Calculated properties

Within DFT-PBE, Fe substituting for Pt in PtNiSi2 [Pmn21] (12.5% Fe) is found to have a lattice parameter a of 3.471 Å, a cell length b of 5.370 Å, a c lattice constant of 5.854 Å, a doped-site bond distance d_avg, averaged over the 10 nearest neighbours of 2.510 Å and an atomic volume change ΔΩ/Ω0 of -1.771 %. Within DFT (r2SCAN), ordered Mg0.5Cd0.5Se0.25Te0.75 [Cm, #8] is found to have a lattice parameter a of 16.70 Å, a cell length b of 4.522 Å, a c lattice constant of 7.814 Å and a conventional unit cell angle β of 117.8 deg. Within DFT-PBEsol, Cd2Hg5Te7 [R3m] is found to have a lattice parameter a of 4.609 Å and a c lattice constant of 78.78 Å. Within PBE+D3(BJ), iodine incorporated on the sulfur sublattice in WS2 [P63/mmc, #194] (1 of 16 replaced) is found to have a lattice parameter a of 3.165 Å, a c lattice constant of 12.44 Å, a doped-site bond distance d_avg, averaged over the 3 nearest neighbours of 2.790 Å and an atomic volume change ΔΩ/Ω0 of 3.178 %.